First-principles data

HSE06 gives BaZn2(AsO4)2 in P2_1/c a calculated least direct gap of 5.20 eV and a calculated band gap with spin-orbit coupling of 5.20 eV.